Calculated properties

## fluorinated (-111)-oriented slab of monoclinic ZrO2 with 18.0 × 10¹⁴ fluorine atoms per cm², reaction Zr(hfac)2* + 2 F* → Zr vacancy + ZrF2(hfac)2(g) at a top Zr atom (originally bonded to already come out onto the surface, 6.4 Å from its site, and has 6 F), in a rebuilt form of the surface, 1.33 nm² cell
RPBE//r2SCAN+rVV10 results
remark: not checked against measurements; crowded by its periodic images; the surface has many rebuilt forms, and lower ones may exist; the surface is metastable, as it has a lower form
desorption energy of the etch product: -0.16 eV